DFT results

transition-state theory on ωB97M-V//r²SCAN+rVV10 run on a-Si3N4 with 4.3 NH2/nm² and 4.3 NH/nm², (1-ethyl-1,4-cyclohexadiene)(ethylbenzene)ruthenium adsorbed on a full inhibitor layer of acetic acid (bound by AcOH + NH2* → C2H3O2* + NH3; 4.3 per nm²), A = 1.16 nm² per cell (remark: not checked against measurements; crowded by its periodic images; one patch of a glass that a learned potential made; the slab has a lower form; with estimated vibrations) finished: Arrhenius activation energy E_a,des for desorption of the intact molecule, T = 250 °C = 1.02 eV, log10 of the rate coefficient for molecular desorption in s⁻¹ at 150 °C = 6.9, log10 of the rate coefficient for molecular desorption in s⁻¹ at 250 °C = 9.3, log10 of the rate coefficient for molecular desorption in s⁻¹ at 350 °C = 10.8
transition-state theory on optB88-vdW//r²SCAN+rVV10 run on clean (0001) surface of ruthenium, aniline adsorbed, A = 1.01 nm² per cell (remark: not checked against measurements) finished: Arrhenius activation energy E_a,des for desorption of the intact molecule, T = 250 °C = 2.73 eV, log10 of the rate coefficient for molecular desorption in s⁻¹ at 150 °C = -13.5, log10 of the rate coefficient for molecular desorption in s⁻¹ at 250 °C = -7.2, log10 of the rate coefficient for molecular desorption in s⁻¹ at 350 °C = -3.0, log10 of the rate coefficient for molecular desorption in s⁻¹ at 450 °C = 0.0
transition-state theory on rev-vdW-DF2//r²SCAN+rVV10 run on TiN(111), with a full layer of O in the places of the next N, and H on one O in three, bis(ethylcyclopentadienyl)ruthenium adsorbed, 0.93 nm² cell (remark: not checked against measurements; crowded by its periodic images) finished: Arrhenius activation energy E_a,des for desorption of the intact molecule, T = 250 °C = 1.01 eV, log10 of the rate coefficient for molecular desorption in s⁻¹ at 150 °C = 5.6, log10 of the rate coefficient for molecular desorption in s⁻¹ at 250 °C = 7.9, log10 of the rate coefficient for molecular desorption in s⁻¹ at 350 °C = 9.4, log10 of the rate coefficient for molecular desorption in s⁻¹ at 450 °C = 10.5
transition-state theory on HSE06-D3(BJ)//r²SCAN+rVV10 run on amorphous Al2O3 with 7.2 OH per nm², bis(cyclopentadienyl)dihydridomolybdenum adsorbed on a full inhibitor layer of bis(dimethylamino)dimethylsilane (bound by SiMe2(NMe2)2 + H* → SiC4H12N* + C2H7N; 1.8 per nm²), less one molecule per cell,, 1.11 nm² cell (remark: not checked against measurements; one patch of a glass that a learned potential made; the slab has a lower form; with estimated vibrations) finished: Arrhenius activation energy E_a,des for desorption of the intact molecule, T = 250 °C = 1.13 eV, log10 of the rate coefficient for molecular desorption in s⁻¹ at 150 °C = 3.5, log10 of the rate coefficient for molecular desorption in s⁻¹ at 250 °C = 6.1, log10 of the rate coefficient for molecular desorption in s⁻¹ at 350 °C = 7.8
transition-state theory on HSE06-D3(BJ)//r²SCAN+rVV10 run on amorphous HfO2 with 6.7 F per nm², (dimethylamino)trimethylsilane adsorbed, 1.19 nm² cell (remark: not checked against measurements; one patch of a glass that a learned potential made; the slab has a lower form) finished: Arrhenius activation energy E_a,des for desorption of the intact molecule, T = 250 °C = 1.52 eV, log10 of the rate coefficient for molecular desorption in s⁻¹ at 150 °C = 1.2, log10 of the rate coefficient for molecular desorption in s⁻¹ at 250 °C = 4.7, log10 of the rate coefficient for molecular desorption in s⁻¹ at 350 °C = 7.1, log10 of the rate coefficient for molecular desorption in s⁻¹ at 450 °C = 8.7
transition-state theory on HSE06-D3(BJ)//r²SCAN+rVV10 run on W native oxide, modeled as a-WO3 with 4.1 OH/nm², butylphosphonic acid adsorbed, A = 1.46 nm² per cell (remark: not checked against measurements; one patch of a glass that a learned potential made) finished: Arrhenius activation energy E_a,des for desorption of the intact molecule, T = 250 °C = 1.61 eV, log10 of the rate coefficient for molecular desorption in s⁻¹ at 150 °C = 0.6, log10 of the rate coefficient for molecular desorption in s⁻¹ at 250 °C = 4.3, log10 of the rate coefficient for molecular desorption in s⁻¹ at 350 °C = 6.8, log10 of the rate coefficient for molecular desorption in s⁻¹ at 450 °C = 8.6
transition-state theory on ωB97M-V//r²SCAN+rVV10 run on amorphous SiO2 with 4.1 OH per nm², MoO2Cl2 adsorbed on a full inhibitor layer of (3-aminopropyl)triethoxysilane (bound by APTES + H* → SiC7H18NO2* + C2H6O; 1.4 per nm²), less one molecule per cell,, 1.45 nm² cell (remark: not checked against measurements; one patch of a glass that a learned potential made; the slab has a lower form; with estimated vibrations) finished: Arrhenius activation energy E_a,des for desorption of the intact molecule, T = 400 °C = 1.23 eV, log10 of the rate coefficient for molecular desorption in s⁻¹ at 250 °C = 6.1, log10 of the rate coefficient for molecular desorption in s⁻¹ at 400 °C = 8.8, log10 of the rate coefficient for molecular desorption in s⁻¹ at 550 °C = 10.4
transition-state theory on optB88-vdW//r²SCAN+rVV10 run on clean (110) surface of tungsten, Mo(C6H6)2 adsorbed on a full inhibitor layer of butanethiol (bound by BuSH → C4H9* + S* + ½ H2; 2.7 per nm²), less one molecule per cell,, A = 1.48 nm² per cell (remark: not checked against measurements; a structure isn't fully relaxed; the inhibitors move aside, over an unknown barrier; with estimated vibrations) finished: Arrhenius activation energy E_a,des for desorption of the intact molecule, T = 250 °C = 2.90 eV, log10 of the rate coefficient for molecular desorption in s⁻¹ at 150 °C = -17.0, log10 of the rate coefficient for molecular desorption in s⁻¹ at 250 °C = -10.4, log10 of the rate coefficient for molecular desorption in s⁻¹ at 350 °C = -5.9
transition-state theory on optB88-vdW//r²SCAN+rVV10 run on a-InGaZnO4 with an OH site density of 6.9 sites/nm², tetrakis(dimethylamido)hafnium adsorbed, A = 1.16 nm² per cell (remark: not checked against measurements; a lower, reacted state exists; one patch of a glass that a learned potential made; the slab has a lower form) finished: Arrhenius activation energy E_a,des for desorption of the intact molecule, T = 250 °C = 2.73 eV, log10 of the rate coefficient for molecular desorption in s⁻¹ at 150 °C = -9.6, log10 of the rate coefficient for molecular desorption in s⁻¹ at 250 °C = -3.3, log10 of the rate coefficient for molecular desorption in s⁻¹ at 350 °C = 0.9, log10 of the rate coefficient for molecular desorption in s⁻¹ at 450 °C = 3.9
transition-state theory on rev-vdW-DF2//r²SCAN+rVV10 run on unpassivated (010)-oriented NiSi (Pnma axes, with b the smallest lattice constant), tricarbonyl(trimethylenemethane)ruthenium adsorbed, A = 1.13 nm² per cell (remark: not checked against measurements; a lower, reacted state exists; the adsorbed molecule has a nearly broken bond; the slab has a lower form) finished: Arrhenius activation energy E_a,des for desorption of the intact molecule, T = 250 °C = 1.52 eV, log10 of the rate coefficient for molecular desorption in s⁻¹ at 150 °C = 1.4, log10 of the rate coefficient for molecular desorption in s⁻¹ at 250 °C = 4.9, log10 of the rate coefficient for molecular desorption in s⁻¹ at 350 °C = 7.2, log10 of the rate coefficient for molecular desorption in s⁻¹ at 450 °C = 8.9
transition-state theory on rev-vdW-DF2//r²SCAN+rVV10 run on bare Pt(111), tetrakis(ethylmethylamido)hafnium adsorbed, 1.07 nm² cell (remark: this method missed its lab check on desorption; crowded by its periodic images; its electronic state is in doubt) finished: Arrhenius activation energy E_a,des for desorption of the intact molecule, T = 250 °C = 3.33 eV, log10 of the rate coefficient for molecular desorption in s⁻¹ at 150 °C = -16.0, log10 of the rate coefficient for molecular desorption in s⁻¹ at 250 °C = -8.4, log10 of the rate coefficient for molecular desorption in s⁻¹ at 350 °C = -3.2, log10 of the rate coefficient for molecular desorption in s⁻¹ at 450 °C = 0.5
transition-state theory on rev-vdW-DF2//r²SCAN+rVV10 run on bare C54-TiSi2(001), tetrakis(dimethylamido)hafnium adsorbed on a full inhibitor layer of aniline (bound by aniline → C6H6N* + H*; 4.5 per nm²), less one molecule per cell,, 1.57 nm² cell (remark: not checked against measurements; other bonds change too; the slab has a lower form; with estimated vibrations) finished: Arrhenius activation energy E_a,des for desorption of the intact molecule, T = 250 °C = 0.68 eV, log10 of the rate coefficient for molecular desorption in s⁻¹ at 150 °C = 11.0, log10 of the rate coefficient for molecular desorption in s⁻¹ at 250 °C = 12.6
transition-state theory on optB88-vdW//r²SCAN+rVV10 run on clean (111) surface of copper, AlCl3 adsorbed, A = 0.88 nm² per cell (remark: not checked against measurements) finished: Arrhenius activation energy E_a,des for desorption of the intact molecule, T = 250 °C = 1.17 eV, log10 of the rate coefficient for molecular desorption in s⁻¹ at 150 °C = 2.0, log10 of the rate coefficient for molecular desorption in s⁻¹ at 250 °C = 4.7, log10 of the rate coefficient for molecular desorption in s⁻¹ at 350 °C = 6.5, log10 of the rate coefficient for molecular desorption in s⁻¹ at 450 °C = 7.7
transition-state theory on r²SCAN+rVV10 run on hydroxylated ZrO2(-111) in the monoclinic phase, with 4.5 bridging OH/nm², H2O adsorbed on a full inhibitor layer of bis(dimethylamino)dimethylsilane (bound by SiMe2(NMe2)2 + H* → SiC4H12N* + C2H7N; 2.3 per nm²), A = 1.33 nm² per cell (remark: this method missed its lab check on layers' densities and losses) finished: Arrhenius activation energy E_a,des for desorption of the intact molecule, T = 250 °C = 0.95 eV, log₁₀ of the Arrhenius prefactor for desorption of the intact molecule, in s⁻¹, at 250 °C = 16.6, log10 of the rate coefficient for molecular desorption in s⁻¹ at 150 °C = 5.3, log10 of the rate coefficient for molecular desorption in s⁻¹ at 250 °C = 7.5, log10 of the rate coefficient for molecular desorption in s⁻¹ at 350 °C = 8.9, log10 of the rate coefficient for molecular desorption in s⁻¹ at 450 °C = 10.0
transition-state theory on optB88-vdW//r²SCAN+rVV10 run on Co native oxide surface model: wurtzite CoO(0001), 5.7 OH/nm², all bridging, MoO2Cl2 adsorbed, A = 1.40 nm² per cell (remark: not checked against measurements; includes a rearrangement of the surface; this method nearly closes the oxide's gap) finished: Arrhenius activation energy E_a,des for desorption of the intact molecule, T = 250 °C = 2.73 eV, log10 of the rate coefficient for molecular desorption in s⁻¹ at 150 °C = -14.9, log10 of the rate coefficient for molecular desorption in s⁻¹ at 250 °C = -8.7, log10 of the rate coefficient for molecular desorption in s⁻¹ at 350 °C = -4.5, log10 of the rate coefficient for molecular desorption in s⁻¹ at 450 °C = -1.5
transition-state theory on optB88-vdW//r²SCAN+rVV10 run on clean (110) surface of molybdenum, MoCl5 adsorbed on a full inhibitor layer of pentanenitrile (bound by BuCN → C5H8N* + ½ H2; 2.6 per nm²), A = 1.54 nm² per cell (remark: not checked against measurements; with estimated vibrations) finished: Arrhenius activation energy E_a,des for desorption of the intact molecule, T = 400 °C = 1.76 eV, log10 of the rate coefficient for molecular desorption in s⁻¹ at 250 °C = 1.1, log10 of the rate coefficient for molecular desorption in s⁻¹ at 400 °C = 4.9, log10 of the rate coefficient for molecular desorption in s⁻¹ at 550 °C = 7.3